| Formula | System | Theory | Remark | Result |
|---|---|---|---|---|
| bare W(110) | SiH2I2 adsorbed on a full inhibitor layer of aniline (bound by aniline → C6H6N* + ½ H2; 2.7 per nm²), less one molecule per cell,, 1.48 nm² cell, gas at 10 Pa | transition-state theory on optB88-vdW//r²SCAN+rVV10 | not checked against measurements; with estimated vibrations | log10 of the equilibrium site occupancy (fraction of sites) by the intact molecule at 400 °C, neglecting reactions 0.0 |
| amorphous HfO2 with 6.7 OH per nm² | dimethylbis(methylcyclopentadienyl)hafnium adsorbed on a full inhibitor layer of acetylacetone (enol) (bound by Hacac + OH* → C5H7O2* + H2O; 3.3 per nm²), 1.19 nm² cell, gas at 10 Pa | transition-state theory on HSE06-D3(BJ)//r²SCAN+rVV10 | not checked against measurements; one patch of a glass that a learned potential made; with estimated vibrations | log10 of the equilibrium site occupancy (fraction of sites) by the intact molecule at 250 °C, neglecting reactions -7.9 |
| pristine TiN(100) | Mo(CO)6 adsorbed on a full inhibitor layer of butanal (bound by butanal → C4H7O* + ½ H2; 5.6 per nm²), less one molecule per cell,, 1.78 nm² supercell, gas pressure 10 Pa | transition-state theory on r²SCAN+rVV10 | not checked against measurements; with estimated vibrations | log10 of the equilibrium site occupancy (fraction of sites) by the intact molecule at 250 °C, neglecting reactions -7.9 |
| amorphous SiO2 surface with an OH density of 4.1 nm⁻² | H2O adsorbed on a full inhibitor layer of trimethoxy(phenyl)silane (bound by SiPh(OMe)3 + H* → SiC8H11O2* + CH4O; 2.1 per nm²), 1.45 nm² supercell, gas pressure 10 Pa | transition-state theory on rev-vdW-DF2//r²SCAN+rVV10 | r2SCAN+rVV10 missed its lab check on layers' densities and losses; one patch of a glass that a learned potential made; the slab has a lower form | log10 of the equilibrium site occupancy (fraction of sites) by the intact molecule at 250 °C, neglecting reactions -6.3 |